Crystal  Symmetry  System  Method  Transverse speed of sound in a polycrystal [km/s]  Elastic Debye temperature [K]
ordered Ta0.5Nb0.5W  Pmmm  -  GGA-PBEsol  2.251  296.5
B6NbTi2  R-3m  -  PET-OMAD-S (machine-learned potential)  6.492  1034
ordered Sc0.75In0.25N  Pm-3m  -  PET-OMAD-S (machine-learned potential)  4.987  727.0
Hg4TeS3  P-43m  -  PET-OMAD-S (machine-learned potential)  1.347  149.8
ordered Cs0.5Rb0.5I  P4/mmm  -  GGA-PBEsol  1.130  100.3
ordered Sr0.5Ca0.5Te  P4/mmm  -  GGA-PBEsol  2.228  227.8
GeMgN2  R3m  -0.75% biaxial strain in the (0001) plane  GGA-PBEsol  4.011  584.8
ordered Sc0.25Ga0.25Al0.5N  P-42m  +2.4% biaxial strain in the (001) plane  GGA-PBEsol  4.340  634.9
CsKCl2  P4/mmm  -  GGA-PBEsol  1.669  166.9
MoN2Ti  Imm2  -1.6% biaxial strain in the (001) plane  GGA-PBEsol  5.939  927.8
ordered HfSi0.5Ge0.5S  P-4m2  -  PET-OMAD-S (machine-learned potential)  3.036  393.8
ordered RbO3I0.5Br0.5  R3m  -  GGA-PBEsol  1.866  235.2